Computed values

r2SCAN+rVV10 on rev-vdW-DF2 geometries gives an ordered monolayer of the phosphonic acid C6H2F5O3P (R-PO(OH)2 → RPO3H* + ½ H2, R = pentafluorophenyl) on bare (111)-oriented aluminum surface (2-molecule cell, 4.15 molecules/nm²) (remark: not checked against measurements) a bare-surface work function Φ0 of 4.15 eV. optB88-vdW on rev-vdW-DF2 geometries predicts that an ordered monolayer of the carboxylic acid C12H24O3 (R-COOH → RCOO* + ½ H2, R = 11-hydroxyundecyl) on bare Pt(111) (3.75 molecules per nm², 1 per cell) (remark: not checked against measurements; noisy by about 0.05 eV) has a bare-surface work function Φ0 of 6.00 eV. r2SCAN+rVV10 on rev-vdW-DF2 geometries gives an ordered monolayer of the carboxylic acid C13H23F3O2 (R-COOH → RCOO* + ½ H2, R = 12,12,12-trifluorododecyl) on bare (110)-oriented tantalum surface (1-molecule cell, 4.35 molecules/nm²) (remark: not checked against measurements) a bare-surface work function Φ0 of 5.01 eV. optB88-vdW on rev-vdW-DF2 geometries gives an ordered monolayer of the phosphonic acid C4H11O3P (R-PO(OH)2 → RPO3H* + ½ H2, R = butyl) on bare tetragonal W2N(001), of the β-Mo2N type (3.64 molecules per nm², 2 per cell) (remark: not checked against measurements; noisy by about 0.05 eV) a bare-surface work function Φ0 of 4.23 eV. optB88-vdW on rev-vdW-DF2 geometries gives an ordered monolayer of the carboxylic acid C5H10O2 (R-COOH → RCOO* + ½ H2, R = butyl) on bare (110)-oriented copper surface (1-molecule cell, 5.58 molecules/nm²) (remark: not checked against measurements; noisy by about 0.05 eV) a bare-surface work function Φ0 of 4.75 eV. optB88-vdW on rev-vdW-DF2 geometries gives an ordered monolayer of the phosphonic acid C11H26NO3P (R-PO(OH)2 → RPO3H* + ½ H2, R = 11-aminoundecyl) on bare (111)-oriented silver surface (1-molecule cell, 4.63 molecules/nm²) (remark: not checked against measurements; noisy by about 0.05 eV) a bare-surface work function Φ0 of 4.80 eV. rev-vdW-DF2 gives an ordered monolayer of the amine C6H7N (R-NH2 → RNH2*, R = phenyl) on clean RuO2(110) surface (2-molecule cell, 3.4 molecules/nm²) (remark: not checked against measurements; r2SCAN+rVV10's magnetism here may be an artefact) a bare-surface work function Φ0 of 5.68 eV. r2SCAN+rVV10 on rev-vdW-DF2 geometries predicts that an ordered monolayer of the amine C6H7N (R-NH2 → RNH2*, R = phenyl) on bare (111)-oriented gold surface (2-molecule cell, 3.92 molecules/nm²) (remark: not checked against measurements; without the herringbone reconstruction) has a bare-surface work function Φ0 of 5.30 eV. optB88-vdW on rev-vdW-DF2 geometries gives an ordered monolayer of the amine C12H27N (R-NH2 → RNH2*, R = dodecyl) on clean RuAl(110) surface (2-molecule cell, 5.32 molecules/nm²) (remark: not checked against measurements; r2SCAN+rVV10's magnetism here may be an artefact; noisy by about 0.05 eV) a bare-surface work function Φ0 of 4.91 eV. BEEF-vdW on rev-vdW-DF2 geometries gives an ordered monolayer of the thiol C2H6S (R-SH → RS* + ½ H2, R = ethyl) on bare (111)-oriented iridium surface (1-molecule cell, 3.93 molecules/nm²) (remark: not checked against measurements) a bare-surface work function Φ0 of 5.72 eV. BEEF-vdW on rev-vdW-DF2 geometries predicts that an ordered monolayer of the carboxylic acid C11H5F17O2 (R-COOH → RCOO* + ½ H2, R = 1H,1H,2H,2H-perfluorodecyl) on bare (0001)-oriented titanium surface (1-molecule cell, 2.69 molecules/nm²) (remark: not checked against measurements; r2SCAN+rVV10's magnetism here may be an artefact) has a bare-surface work function Φ0 of 4.53 eV. rev-vdW-DF2 predicts that an ordered monolayer of the carboxylic acid C7HF5O2 (R-COOH → RCOO* + ½ H2, R = pentafluorophenyl) on bare (110)-oriented tungsten surface (2-molecule cell, 3.54 molecules/nm²) (remark: not checked against measurements) has a bare-surface work function Φ0 of 5.09 eV. BEEF-vdW on rev-vdW-DF2 geometries gives an ordered monolayer of the carboxylic acid C12H22O2 (R-COOH → RCOO* + ½ H2, R = undec-10-enyl) on bare (110)-oriented molybdenum surface (1-molecule cell, 3.58 molecules/nm²) (remark: not checked against measurements) a bare-surface work function Φ0 of 4.79 eV. r2SCAN+rVV10 on rev-vdW-DF2 geometries gives an ordered monolayer of the amine C8H19N (R-NH2 → RNH2*, R = octyl) on bare CoSi2(111), ending in a Si-Co-Si trilayer (2-molecule cell, 5.47 molecules/nm²) (remark: not checked against measurements) a bare-surface work function Φ0 of 5.34 eV. BEEF-vdW on rev-vdW-DF2 geometries gives an ordered monolayer of the thiol C8H18S (R-SH → RS* + ½ H2, R = octyl) on unpassivated (001) face of β-Mo2N (2-molecule cell, 3.69 molecules/nm²) (remark: not checked against measurements; r2SCAN+rVV10's magnetism here may be an artefact) a bare-surface work function Φ0 of 4.06 eV. r2SCAN+rVV10 on rev-vdW-DF2 geometries gives an ordered monolayer of C6H6O (R-OH → RO* + ½ H2, R = phenyl) on clean TiN(100) surface (2-molecule cell, 3.2 molecules/nm²) (remark: not checked against measurements) a bare-surface work function Φ0 of 2.79 eV. BEEF-vdW on rev-vdW-DF2 geometries predicts that an ordered monolayer of the carboxylic acid C9H18O2 (R-COOH → RCOO* + ½ H2, R = octyl) on bare (110)-oriented niobium surface (2-molecule cell, 5.21 molecules/nm²) (remark: not checked against measurements) has a bare-surface work function Φ0 of 4.68 eV. optB88-vdW on rev-vdW-DF2 geometries gives an ordered monolayer of the amine C6H7N (R-NH2 → RNH2*, R = phenyl) on bare (111)-oriented palladium surface (2-molecule cell, 5.09 molecules/nm²) (remark: not checked against measurements; r2SCAN+rVV10's magnetism here may be an artefact; noisy by about 0.05 eV) a bare-surface work function Φ0 of 5.59 eV. BEEF-vdW on rev-vdW-DF2 geometries gives an ordered monolayer of the phosphonic acid C12H27O3P (R-PO(OH)2 → RPO3* + H2, R = dodecyl) on bare NiAl(110) (3.46 molecules per nm², 2 per cell) (remark: not checked against measurements) a bare-surface work function Φ0 of 4.91 eV. BEEF-vdW on rev-vdW-DF2 geometries predicts that an ordered monolayer of the thiol C6H6S (R-SH → RS* + ½ H2, R = phenyl) on bare (0001)-oriented rhenium surface (2-molecule cell, 3.81 molecules/nm²) (remark: not checked against measurements) has a bare-surface work function Φ0 of 5.23 eV. optB88-vdW on rev-vdW-DF2 geometries gives an ordered monolayer of the amine C8H19N (R-NH2 → RNH2*, R = octyl) on bare (111)-oriented rhodium surface (2-molecule cell, 4.6 molecules/nm²) (remark: not checked against measurements; noisy by about 0.05 eV) a bare-surface work function Φ0 of 5.46 eV.